First-principles data

Task: estimate the PBEsol on HSE06 geometries result for a Nb substitutional on Hf next to an O monovacancy (Nb(Hf)–V(O)) in monoclinic HfO₂ [P2₁/c] (charge -1, spin 1, on the O site with 4 Hf at a mean 2.20 Å, about C1 symmetry, nucleus: Hf with 6 O at 2.07 to 2.20 Å, 3.27 Å from the atom with the most spin) (remark: hardly checked against measurements for such a metal; the isotropic part lacks core polarization).
Answer: ¹⁷⁷Hf isotropic hyperfine parameter a_iso -7.26 MHz and axial part (A∥ − A_iso)/2 of the ¹⁷⁷Hf hyperfine tensor 1.31 MHz